Compound & Case & Theory & Remark & Result \\
\hline
reaction AlBrCl₃* → AlCl₃* + Br* on Al-terminated D023-ZrAl₃(110) & - & harmonic transition-state theory on optB88-vdW//rev-vdW-DF2 & the same calculation in rev-vdW-DF2 missed its lab check on barriers; no saddle, as the path falls straight to the products; a reactant or product has no intact minimum & log10 of the backward rate constant in site⁻¹ s⁻¹ at 300 °C and unit coverages 7.6 \\
the reaction SiBr* → Br* + Si* on Mo(111) & - & harmonic transition-state theory on rev-vdW-DF2 & this method missed its lab check on barriers; no saddle, as the path falls straight to the products; a reactant or product has no intact minimum & log10 of the backward rate constant in site⁻¹ s⁻¹ at 300 °C and unit coverages -0.5 \\
SiH₂Cl₂* → SiHCl₂* + H* step on PtSi(011) with Si termination, axes b < a < c, and 6.3 Cl per nm² preadsorbed & 1.58 nm² surface supercell & harmonic transition-state theory on RPBE//rev-vdW-DF2 & the surface itself rearranges & log10 of the backward rate constant in site⁻¹ s⁻¹ at 300 °C and unit coverages 7.5; log10 of the reactive sticking coefficient at 300 °C, neglecting site blocking by the layer -22.5 \\
reaction W(CH3)* → W* + CH3* on Si-terminated tetragonal WSi2(112) precovered with 14.5 Si per nm² & 1.24 nm² surface supercell & harmonic transition-state theory on rev-vdW-DF2 & this method missed its lab check on clean surfaces' barriers; an adsorbed state may be short-lived; the surface itself rearranges; the search may have missed a lower arrangement of the layer & log10 of the backward rate constant in site⁻¹ s⁻¹ at 300 °C and unit coverages -2.2 \\
elementary step HCOOH* → CHOH* + O* on CH₃-covered Ru(0001) with 5.9 preadsorbed CH₃ per nm² & 1.02 nm² surface supercell & harmonic transition-state theory on r2SCAN+rVV10//rev-vdW-DF2 & the same calculation in rev-vdW-DF2 missed its lab check on clean surfaces' barriers; an adsorbed state may be short-lived & log10 of the backward rate constant in site⁻¹ s⁻¹ at 300 °C and unit coverages 2.9 \\
the reaction CH3OH* + F* → CH3O* + HF* on Ir(211) precovered with 12.8 F per nm² & 1.09 nm² cell & harmonic transition-state theory on RPBE//rev-vdW-DF2 & the layer rearranges into a higher form than its reference, and a lower one may exist; an adsorbed state may be short-lived & log10 of the backward rate constant in site⁻¹ s⁻¹ at 300 °C and unit coverages 13.1 \\
cleavage of SiH₂I₂* into SiHI₂* and H* on CsCl-structured RuSi(110) with Ru/Si termination and 5.1 preadsorbed I per nm² & 0.97 nm² surface supercell & harmonic transition-state theory on rev-vdW-DF2 & this method missed its lab check on clean surfaces' barriers; the layer rearranges into a higher form than its reference, and a lower one may exist & log10 of the backward rate constant in site⁻¹ s⁻¹ at 300 °C and unit coverages 7.7 \\
reaction Al(CH3)* → Al* + CH3* on Al-terminated Al3Ta(110) precovered with 17.2 Al per nm² & 1.4 nm² surface supercell & harmonic transition-state theory on optB88-vdW//rev-vdW-DF2 & the same calculation in rev-vdW-DF2 missed its lab check on clean surfaces' barriers; the surface itself rearranges; the saddle has no imaginary mode on a rigid slab & log10 of the backward rate constant in site⁻¹ s⁻¹ at 300 °C and unit coverages 9.3 \\
the reaction SiH2Cl2* → SiHCl2* + H* on Co/Si-terminated CoSi(100) precovered with 1.3 iPr-amd per nm² & 1.56 nm² cell, iPr-amd: N,N'-diisopropylacetamidinate & harmonic transition-state theory on rev-vdW-DF2 & this method missed its lab check on clean surfaces' barriers & log10 of the backward rate constant in site⁻¹ s⁻¹ at 300 °C and unit coverages 9.0; log10 of the reactive sticking coefficient at 300 °C, neglecting site blocking by the layer 0.0 \\
surface AlH(CH₃)₂ splitting into AlH(CH₃) and CH₃, all adsorbed, on Al/Ni-terminated NiAl(110) precovered with 7.5 Cl per nm² & 0.94 nm² surface supercell & harmonic transition-state theory on optB88-vdW//rev-vdW-DF2 & the same calculation in rev-vdW-DF2 missed its lab check on clean surfaces' barriers & log10 of the backward rate constant in site⁻¹ s⁻¹ at 300 °C and unit coverages 5.2; log10 of the reactive sticking coefficient at 300 °C, neglecting site blocking by the layer 0.0 \\
decomposition of SiH₃Cl* to SiH₂Cl* + H* over Ni/Si-terminated NiSi(111) in the presence of preadsorbed atomic chlorine (6.9 atoms/nm²) & 1.16 nm² surface supercell & harmonic transition-state theory on RPBE//rev-vdW-DF2 & the layer rearranges into a higher form than its reference, and a lower one may exist & log10 of the backward rate constant in site⁻¹ s⁻¹ at 300 °C and unit coverages 7.6 \\
SiI₃* dissociation to SiI₂* + I* over Si-terminated HfSi(210) (lattice constants b < c < a) & - & harmonic transition-state theory on RPBE//rev-vdW-DF2 & further bonds break past the saddle & log10 of the backward rate constant in site⁻¹ s⁻¹ at 300 °C and unit coverages 7.8 \\